Li on Ga's site next to Ti on Ga's site in β-Ga2O3 in C2/m (charge +2, spin 3/2, on the Ga site with 4 O at a mean 1.84 Å and the Ga site with 6 O at a mean 2.00 Å, about Cs symmetry, nucleus: Li with 4 O at 1.84 to 1.93 Å, part of the defect, 1.93 Å from the atom with the most spin) was studied in PBEsol on HSE06 geometries (remark: the ground state is unsure), where its isotropic hyperfine constant a(⁷Li) equals -2.70 MHz, its lithium-7 axial hyperfine parameter (A∥ − a_iso)/2 equals -0.62 MHz, its ⁷Li quadrupolar coupling constant CQ equals 0.06 MHz and its spin-up minus spin-down electron count in the atom's Voronoi cell equals -0.007 electrons.